{"formula": "Bi2SbTe3", "sg": "P3m1", "case": "neutral Te vacancy (site 4 of 6), 36-atom cell", "xc": "PBE+D3(BJ)", "mean outward shift of the defect site's first shell of neighbours [Å]": -0.271, "largest shift of a host atom [Å]": 0.284}
{"formula": "rock-salt ScN", "sg": "Fm-3m, #225", "case": "neutral Sc vacancy defect, 54-atom cell", "xc": "PBE", "mean outward shift of the defect site's first shell of neighbours [Å]": 0.139, "largest shift of a host atom [Å]": 0.139}
{"formula": "HfSeTe", "sg": "P3m1", "case": "neutral Hf vacancy, 27-atom cell", "xc": "r²SCAN+D3(BJ)", "mean outward shift of the defect site's first shell of neighbours [Å]": 0.135, "largest shift of a host atom [Å]": 0.486}
{"formula": "hexagonal-diamond Ge", "case": "neutral single vacancy, 36-atom cell", "xc": "PBEsol", "mean outward shift of the defect site's first shell of neighbours [Å]": -0.379, "largest shift of a host atom [Å]": 0.446}